compound & case & method & remark & result \\
\hline
gaseous InMe2(NMe2) & name: (dimethylamido)dimethylindium & ωB97M-V without VV10//ωB97X-D3(BJ) & - & magnitude of the dipole moment 0.85 D \\
surface product of MoCl$_{5}$ + N-H* → N-MoCl$_{4}$* + HCl on a-Si$_{3}$N$_{4}$ with 4.3 NH$_{2}$ and 4.3 NH sites per square nanometer & reaction MoCl4* + H2 → MoHCl3* + HCl, lateral cell area: 1.16 nm² & optB88-vdW//r²SCAN+rVV10 & not checked against measurements; its edge-sharing tetrahedra may be unusually reactive; one patch of a glass that a learned potential made; the adsorbed by-product has given its proton to another atom; the precursor's own reaction is doubtful; the slab has a lower form & energy change of reaction from isolated reactants to adsorbed products 0.65 eV; energy cost of desorbing the volatile by-product 0.42 eV \\
elementary step SiICH3* + * → SiCH3* + I* on C54-TiSi2(111) with Si termination & - & rev-vdW-DF2 & this method missed its lab check & forward activation barrier from the adsorbed reactant 0.32 eV \\
additional H2O unit in noncrystalline In$_{2}$O$_{3}$ (present as the molecule or as two hydroxyl species) & at a site beside a void where it rests at charge 0 as two hydroxyls, with O bonded to In at 2.15 Å, In at 2.17 Å, In at 2.19 Å, and O bonded to In at 2.14 Å, In at 2.17 Å, Fermi level at the conduction band minimum, against water vapour & r2SCAN & a learned potential made the glass; not checked against measurements, and a related check on crystals missed; without dispersion; one site in one model & formation energy at charge 0 -1.22 eV \\
reaction cyclo[CH(SiH$_{2}$)CHCHCHCH]* → (Cp)* + SiH$_{2}$* on Si-terminated Mo$_{3}$Si(110) & - & RPBE//rev-vdW-DF2 & not checked against measurements & surface reaction energy ΔE, each adsorbate in its own cell -0.14 eV \\
Mo adatom on Al-terminated A15 Mo3Al(210) & lowest-energy termination, no surface reconstruction & RPBE & the same calculation in r2SCAN missed its lab check on pure metals' adatoms; this ideal face wouldn't be stable in equilibrium & migration energy E$_{m}$ for motion along [001] 1.26 eV; diffusion activation energy parallel to [001], including the defect formation energy, for the stoichiometric crystal at 300 °C 1.60 eV \\
OH-terminated Cu$_{2}$O(100) (5.6 bridging groups per nm², a model for native Cu oxide) relative to OH-terminated amorphous SiO$_{2}$ (4.1 groups per nm²) & initial uptake of methoxo(methyl)bis(methylcyclopentadienyl)hafnium with no inhibitor, precursor partial pressure 10 Pa & transition-state theory on r²SCAN+rVV10 (no better than guessing on published processes) & this method missed its lab check on sticking probabilities; first steps on ideal surfaces, not a film's selectivity; one patch of a glass that a learned potential made; the reference surface relaxed to a lower form; the slab has a lower form; this approach missed its lab check on selectivity & log10 of the uptake rate on oxidised Cu over that on SiO$_{2}$ at 150 °C -0.7; log10 of the uptake rate on oxidised Cu over that on SiO$_{2}$ at 250 °C -1.4; log10 of the uptake rate on oxidised Cu over that on SiO$_{2}$ at 350 °C -1.3 \\
perovskite-structured SrTiO$_{3}$ & (111)-oriented film under 0% biaxial strain, space group R3c, pseudocubic setting with a ≤ b ≤ c & PBEsol on r²SCAN+rVV10 geometries & not checked against measurements; its symmetry isn't settled & mean Sr Born charge Z* parallel to a 2.55 e; bb component of the Born effective charge tensor averaged over Sr sites 2.55 e; mean Z*$_{cc}$(Sr) 2.55 e; mean Ti Born charge Z* parallel to a 7.18 e; bb component of the Born effective charge tensor averaged over Ti sites 7.16 e; mean Z*$_{cc}$(Ti) 7.16 e \\
AlI_ads on molybdenum (110) & - & r²SCAN+rVV10//rev-vdW-DF2 & the same calculation in rev-vdW-DF2 missed its lab check on binding energies & ΔG of adsorption at 200 °C and a pressure of 10 Pa, harmonic adsorbate model -2.44 eV; ΔG of adsorption at 300 °C and a pressure of 10 Pa, harmonic adsorbate model -2.20 eV; ΔG of adsorption at 400 °C and a pressure of 10 Pa, harmonic adsorbate model -1.96 eV \\
Σ83 (735)[11-2] symmetric tilt grain boundary in diamond-cubic Si & - & r2SCAN & not checked against measurements & work of separation from the relaxed surface energies of the pristine crystal 2.42 J/m^2; bulk cleavage energy on the grain boundary planes 3.29 J/m^2 \\
Cl + H dissociation channel of the isolated HCl molecule & - & ωB97M-V//ωB97X-D3(BJ) & not checked against measurements & dissociation energy at 0 K 4.39 eV \\
amorphous indium gallium zinc oxide with an atomic ratio of In:Ga:Zn = 2:1:1 & hydroxyl's H at interstitial H (charge -1; with two electrons trapped on metals) & r2SCAN & such values missed their lab check, which had only other elements; a learned potential made the glass; most sites may ionize in a larger cell; some sites aren't minima in HSE06; most sites include a lasting rearrangement of the glass; most sites are probably less stable than at charge +1 & average absolute value of C_Q(²H) across the 4 O–H sites whose O has 1 In and 1 Ga bonded neighbors 0.218 MHz; size of the quadrupole coupling C_Q of ²H (mean over the 3 sites where its O is bonded to 1 In, 1 Ga and 1 Zn) 0.264 MHz; average absolute value of C_Q(²H) across the 3 O–H sites whose O has 1 In and 2 Zn bonded neighbors 0.192 MHz \\
an isolated pair of neutral Pt and Bi atoms & lowest electronic state found, relative to the separate atoms & scalar-relativistic MP2 & not checked against measurements; lacks spin-orbit coupling, which matters here & V(r = 1.2 Å) 165.5 eV; V(r = 1.3 Å) 106.9 eV; V(r = 1.4 Å) 68.14 eV; V(r = 1.5 Å) 42.48 eV; V(r = 1.6 Å) 25.42 eV; V(r = 1.8 Å) 7.114 eV \\
amorphous indium gallium zinc oxide with an atomic ratio of In:Ga:Zn = 2:3:1 & In atom (neighbours O at 2.08, 2.20, 2.25, 2.32, 2.33 and 2.34 Å; nearest metal Ga at 3.04 Å; 4.57 Å from the defect) at an O vacancy (charge +1; the missing O was bonded to 2 In and 2 Ga; nearest metals Ga at 1.9 Å, In at 2.3 Å, Ga at 2.5 Å, In at 2.8 Å and In at 3.6 Å) & LAK on r²SCAN geometries & not checked against measurements; a learned potential made the glass; it may ionize in a larger cell; the isotropic part lacks core polarization; this form is never the stable one in HSE06 & a$_{iso}$(¹¹⁵In) 55.2 MHz; smallest-magnitude principal value of the ¹¹⁵In hyperfine tensor 54.4 MHz; principal ¹¹⁵In hyperfine coupling constant of intermediate magnitude 54.4 MHz; principal value of A(¹¹⁵In) with the largest magnitude 56.7 MHz \\
gas-phase reaction [AlH2(NEtMe)]2 → 2 AlH2(NEtMe) & - & PBE0-D3(BJ) & not checked against measurements & 298 K dissociation enthalpy 234.4 kJ/mol; entropy change of the reaction at 298 K and 1 bar 219 J/(mol K) \\
isolated Y⁰–Ru⁰ atom pair & lowest electronic state found, relative to the separated-atom limit & scalar-relativistic LDA & not checked against measurements & V(r = 1.3 Å) 34.10 eV; V(r = 1.4 Å) 17.23 eV; V(r = 1.5 Å) 6.795 eV; V(r = 1.6 Å) 0.502 eV; V(r = 1.8 Å) -5.025 eV; V(r = 2 Å) -6.066 eV \\